DFT results

amorphous HfO2 surface at a coverage of 6.7 OH per nm², C atom (bonded to 2 H, N and C) of intact adsorbed BuNH2, coverage 0.84 per nm² | r2SCAN+rVV10 (remark: one small patch, and a learned potential made the glass) | shortest C–H bond: 1.09 angstrom | distance from C to its farthest bonded H neighbor: 1.10 angstrom | length of the C–N bond: 1.48 angstrom | r(C-C): 1.52 angstrom | height above the topmost non-hydrogen atom of the adsorbate-free surface: -0.8 angstrom
adsorbate-free Mo(110), C atom (bonded to 2 H, C and Ru, and to 3 Mo of the surface) of intact adsorbed (2,4-dimethylpentadienyl)(ethylcyclopentadienyl)ruthenium, coverage 0.89 per nm² | r2SCAN+rVV10 (remark: partly dissociated, with a bond stretched by over 18%) | shortest C–H bond: 1.16 angstrom | distance from C to its farthest bonded H neighbor: 1.20 angstrom | r(C-C): 1.48 angstrom | length of the C–Ru bond: 2.50 angstrom | distance from C to the nearest surface Mo atom: 2.35 angstrom | length of the longest bond from carbon to surface molybdenum: 2.57 angstrom
bare Pnma-NiSi(010) (shortest cell edge along b), C atom (bonded to 2 H, C and Ga; one of 2 alike) of intact adsorbed GaEt3, coverage 0.89 per nm² | r2SCAN+rVV10 (remark: the thin slab distorts; the surface is metastable, as it has a lower form; partly dissociated, with a bond stretched by over 18%; at best metastable, as a reacted form is lower) | shortest C–H bond: 1.09 angstrom | distance from C to its farthest bonded H neighbor: 1.10 angstrom | r(C-C): 1.52 angstrom | length of the C–Ga bond: 1.99 angstrom | height above the topmost non-hydrogen atom of the adsorbate-free surface: 3.4 angstrom
β-Si3N4(0001) with 6.0 NH2 and 6.0 NH per nm², C atom (in C8H8O2Ru; bonded to 2 H and 2 C; one of 2 alike) of the adsorbed product of the step Ru(chd)(CO)3 → Ru(chd)(CO)2* + CO (chd = 1,3-cyclohexadiene), coverage 0.67 per nm² | r2SCAN+rVV10 (remark: the product may have lower forms) | shortest C–H bond: 1.09 angstrom | distance from C to its farthest bonded H neighbor: 1.10 angstrom | shortest C-C bond distance: 1.51 angstrom | C-C bond length (max): 1.54 angstrom | height above the topmost non-hydrogen atom of the adsorbate-free surface: 2.3 angstrom
adsorbate-free Rh(111), C atom (in C2H6N; bonded to 3 H and N; one of 2 alike) of reacted Ta(NMe2)5 (split into C8H24N4Ta (on Rh) and C2H6N (on Rh)), coverage 1.01 per nm² | r2SCAN+rVV10 (remark: other products may be lower) | shortest C–H bond: 1.09 angstrom | distance from C to its farthest bonded H neighbor: 1.11 angstrom | length of the C–N bond: 1.47 angstrom | height above the topmost non-hydrogen atom of the adsorbate-free surface: 2.6 angstrom
(101) surface of α-cristobalite SiO2 with a single-silanol density of 4.9 nm⁻², C atom (in CH5AlN; bonded to 3 H and Al) of the adsorbed product of the step O-AlMe2* + NH3 → O-AlMe(NH2)* + CH4 (earlier: AlMe3 monomer binds at O-H and loses Me as CH4), coverage 0.61 per nm² | r2SCAN+rVV10 (remark: the product may have lower forms) | shortest C–H bond: 1.09 angstrom | distance from C to its farthest bonded H neighbor: 1.10 angstrom | length of the C–Al bond: 1.94 angstrom | height above the topmost non-hydrogen atom of the adsorbate-free surface: 2.2 angstrom
bare TiN (100) substrate, C atom (bonded to 3 H and C; one of 2 alike) of intact adsorbed 3-hexyne, coverage 0.86 per nm² | r2SCAN+rVV10 (remark: a bond of the surface opens) | shortest C–H bond: 1.09 angstrom | distance from C to its farthest bonded H neighbor: 1.10 angstrom | r(C-C): 1.53 angstrom | height above the topmost non-hydrogen atom of the adsorbate-free surface: 3.4 angstrom
gaseous cyclohexene, C atom (bonded to 2 H and 2 C; C-C 1.53 Å; one of 2 alike), isolated molecule | r2SCAN+rVV10 | shortest C–H bond: 1.09 angstrom | distance from C to its farthest bonded H neighbor: 1.10 angstrom
bare Ir(111), C atom (bonded to 2 H, C and S) of intact adsorbed BuSH, coverage 0.98 per nm² | r2SCAN+rVV10 | shortest C–H bond: 1.09 angstrom | distance from C to its farthest bonded H neighbor: 1.10 angstrom | r(C-C): 1.51 angstrom | length of the C–S bond: 1.84 angstrom | height above the topmost non-hydrogen atom of the adsorbate-free surface: 3.2 angstrom
adsorbate-free Ru(0001), C atom (in C5H7CuO2; bonded to 3 H and C; C-C 1.50 Å) of the adsorbed product of the step Cu(acac)2 → Cu(acac)* + acac*, coverage 0.99 per nm² | r2SCAN+rVV10 (remark: the product may have lower forms) | shortest C–H bond: 1.09 angstrom | distance from C to its farthest bonded H neighbor: 1.10 angstrom | height above the topmost non-hydrogen atom of the adsorbate-free surface: 3.6 angstrom
hydrogen-passivated Si(100)-2×1 surface with a single H on every dimer atom, C atom (in C13H17HfO; bonded to 3 H and O) of the adsorbed product of the step Si-H* + Hf(MeCp)2Me(OMe) → Si-Hf(MeCp)2(OMe)* + CH4, coverage 0.85 per nm² | r2SCAN+rVV10 (remark: the product may have lower forms) | shortest C–H bond: 1.09 angstrom | distance from C to its farthest bonded H neighbor: 1.10 angstrom | length of the C–O bond: 1.39 angstrom | height above the topmost non-hydrogen atom of the adsorbate-free surface: 3.7 angstrom
clean amorphous InGaZnO4, C atom (bonded to 2 H, C and Zn, and to Zn of the surface) of intact adsorbed ZnEt2, coverage 0.86 per nm² | r2SCAN+rVV10 (remark: one small patch, and a learned potential made the glass; at best metastable, as a reacted form is lower) | shortest C–H bond: 1.10 angstrom | distance from C to its farthest bonded H neighbor: 1.11 angstrom | r(C-C): 1.53 angstrom | length of the C–Zn bond: 2.11 angstrom | C–Zn(surf) bond length: 2.14 angstrom | height above the topmost non-hydrogen atom of the adsorbate-free surface: 0.6 angstrom
bare CoSi2(111), ending in a Si-Co-Si trilayer, C atom (in C2H5; bonded to 2 H and C, and to Si of the surface; one of 2 alike) of reacted AlEt3 (split into C2H5Al (on Co and Si) and 2 × C2H5 (on Si)), coverage 0.91 per nm² | r2SCAN+rVV10 (remark: other products may be lower) | shortest C–H bond: 1.09 angstrom | distance from C to its farthest bonded H neighbor: 1.10 angstrom | r(C-C): 1.52 angstrom | C–Si(surf) bond length: 1.92 angstrom | height above the topmost non-hydrogen atom of the adsorbate-free surface: 1.9 angstrom
amorphous Al2O3 surface at a coverage of 7.2 OH per nm², C atom (bonded to 3 H and N; one of 6 alike) of intact adsorbed Al(NMe2)3, coverage 0.90 per nm² | r2SCAN+rVV10 (remark: one small patch, and a learned potential made the glass; the surface is metastable, as it has a lower form; at best metastable, as a reacted form is lower; a bond of the surface opens) | shortest C–H bond: 1.09 angstrom | distance from C to its farthest bonded H neighbor: 1.10 angstrom | length of the C–N bond: 1.45 angstrom | height above the topmost non-hydrogen atom of the adsorbate-free surface: 2.3 angstrom
adsorbate-free W(110), C atom (in C6H13S; bonded to 2 H and 2 C; C-C 1.52 Å; one of 3 alike) of reacted HexSH (split into C6H13S (on W) and H (on W)), coverage 0.88 per nm² | r2SCAN+rVV10 (remark: other products may be lower) | shortest C–H bond: 1.10 angstrom | distance from C to its farthest bonded H neighbor: 1.11 angstrom | height above the topmost non-hydrogen atom of the adsorbate-free surface: 3.5 angstrom
adsorbate-free Cu(111), C atom (in C3H7Cl2Si; bonded to 2 H and 2 C) of reacted Si(nPr)Cl3 (split into C3H7Cl2Si (on Cu) and Cl (on Cu)), coverage 1.14 per nm² | r2SCAN+rVV10 (remark: other products may be lower) | shortest C–H bond: 1.09 angstrom | distance from C to its farthest bonded H neighbor: 1.11 angstrom | r(C-C): 1.52 angstrom | height above the topmost non-hydrogen atom of the adsorbate-free surface: 3.2 angstrom
bare MgO (100) substrate, C atom (bonded to 2 H, N and C; one of 4 alike) of intact adsorbed Zr(NEtMe)4, coverage 0.71 per nm² | r2SCAN+rVV10 | shortest C–H bond: 1.09 angstrom | distance from C to its farthest bonded H neighbor: 1.10 angstrom | length of the C–N bond: 1.47 angstrom | r(C-C): 1.53 angstrom | height above the topmost non-hydrogen atom of the adsorbate-free surface: 3.4 angstrom
bare Al(111), C atom (in CH3; bonded to 3 H, and to Al of the surface) of the adsorbed product of the step SiMe3* → SiMe2* + Me* (earlier: SiMe3(NMe2) dissociates at its bond to NMe2), coverage 0.91 per nm² | r2SCAN+rVV10 (remark: the product may have lower forms) | shortest C–H bond: 1.09 angstrom | distance from C to its farthest bonded H neighbor: 1.10 angstrom | C–Al(surf) bond length: 1.98 angstrom | height above the topmost non-hydrogen atom of the adsorbate-free surface: 3.6 angstrom
bare RuAl (110) substrate, C atom (bonded to 3 H and C) of intact adsorbed HNEtMe, coverage 1.00 per nm² | r2SCAN+rVV10 | shortest C–H bond: 1.09 angstrom | distance from C to its farthest bonded H neighbor: 1.11 angstrom | r(C-C): 1.51 angstrom | height above the topmost non-hydrogen atom of the adsorbate-free surface: 3.1 angstrom